Within r2SCAN+SOC, La3Al2 (space group P4/mbm, #127) is found to have a density of electronic states g(E) within roughly 0.4 eV on either side of the Fermi level of 1.123 states/eV per atom.
Within r2SCAN+D3(BJ), the H2V2O5(100) surface (space group C2/m, #12) (slab thickness = 11.9 Å) is found to have a surface energy per unit area of 0.69 J m⁻².
V substituting for Nb in PbNbF6 (space group Fm-3m) (1 in 4) was studied in r2SCAN, where its average bond length at the dopant site (6 nearest neighbors) equals 1.942 Å.
The (010) surface of Ge5Si3C2 (space group Imm2) (3.6 Å film) was studied in r2SCAN (remark: doubtful), where its density of electronic states g(E) within roughly 0.2 eV on either side of the Fermi level equals 0.255 states/eV per atom.
Substitutional phosphorus on the carbon site (P_{C}) in PbCO2Cl (space group C2/m, #12) (substitution level 1/8) was studied in r2SCAN+rVV10 (remark: doubtful: the cell's symmetry or starting geometry may have kept it from a lower structure), where its highest spin magnetic moment among all atomic sites equals 0.087 μ_B.
The (010) surface of ScNb2B4 (space group Immm) (8.4 Å film) was studied in optB88-vdW, where its density of electronic states g(E) within roughly 0.2 eV on either side of the Fermi level equals 0.656 states/eV per atom.
the MgZn4S4Se(100) surface (space group Imm2, #44) (slab thickness = 3.9 Å) was studied in PBEsol, where its IP equals 5.93 eV.
MnFe7 (space group I4/mmm) was studied in r2SCAN (remark: doubtful), where its lowest zone-centre optic mode frequency (negative when imaginary) equals 149.7 1/cm.
Within r2SCAN, substitutional mercury on the indium site (Hg_{In}) (11-fold site) in ScAuIn5 (space group P4/mmm, #123) (substitution level 1/20) is found to have a density of electronic states g(E) within roughly 0.4 eV on either side of the Fermi level of 0.407 states/eV per atom.
Within PET-OMat-S (machine-learned potential), Ti5Pd (space group P4/mmm, #123) is found to have a bulk modulus of 114 GPa.
A neutral Zn interstitial in SrZnB2O5 (space group C2) (27-atom cell, from the pure elements) was studied in LAK (remark: doubtful: it includes the strain energy of another functional's geometry), where its E_form equals 2.65 eV.
Within PET-OMat-S (machine-learned potential), the CaSc4Ga5(101) surface (space group P4/mmm, #123) (slab thickness = 9.9 Å) is found to have a surface energy per unit area of 1.10 J m⁻².
Within HSE06, the PdZnF6(11-20) surface (space group R-3, #148) (slab thickness = 5.0 Å) is found to have an IP of 10.12 eV.
Within PBEsol, the Mg4PtSi2(11-20) surface (space group R-3m, #166) (slab thickness = 6.6 Å) is found to have a work function Φ of 3.99 eV.
Within PBEsol, neutral interstitial hydrogen (H_{i}) in V6IrAl (space group Pm-3, #200) (32-atom supercell) is found to have a density of electronic states g(E) within roughly 0.4 eV on either side of the Fermi level of 0.948 states/eV per atom.
Ca2Ag (space group I4/mcm, #140) was studied in PBEsol (remark: without LO-TO splitting), where its ω_max(Γ) equals 179 1/cm.
the CaHgBr2(11-20) surface (space group R-3m, #166) (slab thickness = 10.4 Å) was studied in HSE06, where its conduction band minimum below the vacuum level equals 2.13 eV.
Within r2SCAN+rVV10, Re substituting for Ni in L12 Ni3Ge (space group Pm-3m) (1 in 24) is found to have a density of electronic states g(E) within roughly 0.4 eV on either side of the Fermi level of 0.722 states/eV per atom.
The (101) surface of Mg2Y3Sc (space group P4/mmm) (7.0 Å film) was studied in HSE06 (remark: doubtful: it includes the strain energy of another functional's geometry), where its surface energy per unit area equals 1.02 J m⁻².
Pt2GeSi2 (space group P21/m, #11) was studied in r2SCAN-L (remark: doubtful: it includes the strain energy of another functional's geometry), where its E_form equals -0.35 eV atom⁻¹.
Substitutional antimony on the tellurium site (Sb_{Te}) (next to 1 Pt and 2 V) in a sheet of PtV2Te6 (substitution level 1/18) was studied in r2SCAN, where its work function Φ equals 5.14 eV.
ZrTi4VN6 (space group P1, #1) was studied in PBEsol, where its density of electronic states g(E) within roughly 0.4 eV on either side of the Fermi level equals 0.449 states/eV per atom.
Within PBEsol, substitutional magnesium on the sodium site (Mg_{Na}) (site 1 of 3) in Na2ZrSe3 (space group C2/m, #12) (substitution level 1/12) (remark: doubtful) is found to have a net magnetic moment of the simulation cell (spin only) of 0.240 μ_B and a highest spin magnetic moment among all atomic sites of 0.030 μ_B.
Within PBEsol, substitutional osmium on the iron site (Os_{Fe}) in Fe4Ir3Ni (space group C2/m, #12) (substitution level 1/16) (remark: not the ground state) is found to have a density of electronic states g(E) within roughly 0.4 eV on either side of the Fermi level of 1.213 states/eV per atom, a spin polarization P close to the Fermi level of 9.12 %, a net magnetic moment of the simulation cell (spin only) of 34.39 μ_B and a highest spin magnetic moment among all atomic sites of 2.334 μ_B.